Cd2SnS3 (P-3m1) | PET-MAD-S 1.6 (machine-learned potential) | bulk modulus: 69 GPa
YGaBr6 (Fm-3m) | r2SCAN | bulk modulus: 35 GPa
TiIrGe (P-6m2) | HSE06 | bulk modulus: 220 GPa
Ga2AlAs3 (Cm) | PET-OMat-S+D3(BJ) (machine-learned potential) | bulk modulus: 69 GPa
Hg2ZnSTe2 (I-4m2) | Stillinger-Weber (force field) | bulk modulus: 51 GPa
Ti3NbSi2 (Cmmm) | PET-OMat-S (machine-learned potential) | bulk modulus: 150 GPa
Sr2BiTaO6 (C2/m) | MACE-MPA-0+D3(BJ) (machine-learned potential) | bulk modulus: 128 GPa
Nb5Mo4 (P-3m1) | PET-OMat-S (machine-learned potential) | bulk modulus: 206 GPa
HfTiPd2Ge4 (P4mm), on the lattice of HfTiNi2Ge4 | r2SCAN | bulk modulus: 184 GPa
Fe6CoNi (P-6m2) | EAM (force field) | bulk modulus: 125 GPa
CaMnIrGe2 (I-4m2) | SevenNet-l3i5 (machine-learned potential) | bulk modulus: 81 GPa
Sc3In5 (Cmmm) | PBEsol | bulk modulus: 71 GPa
Sc5In3 (I4/mmm) | MACE-MPA-0 (machine-learned potential) | bulk modulus: 60 GPa
Zr2I5F (Amm2) | rVV10 | bulk modulus: 15 GPa
Cd2HgS2Se (Imm2) | PBEsol | bulk modulus: 58 GPa
Fe7Co (I4/mmm) | SevenNet-0 (machine-learned potential) | bulk modulus: 94 GPa
MoPd7 (P-6m2) | PBEsol | bulk modulus: 222 GPa
NiAgB2F8 (P-3m1) | SevenNet-l3i5 (machine-learned potential) | bulk modulus: 16 GPa
C14H8Se2 (P21/c) | r2SCAN+D3(BJ) | bulk modulus: 11 GPa
Nb3Co3GeSi2 (P-6) | PET-OMat-S (machine-learned potential) | bulk modulus: 194 GPa
LiAgAl2Se4 (I-4) | r2SCAN | bulk modulus: 48 GPa
AlInCr2O8 (P-3m1), on the lattice of ScInCr2O8 | r2SCAN | bulk modulus: 26 GPa
SrScS2 (R-3m) | PET-OMAD-S (machine-learned potential) | bulk modulus: 77 GPa
PtGeS (Pca21) | MACE-MPA-0 (machine-learned potential) | bulk modulus: 155 GPa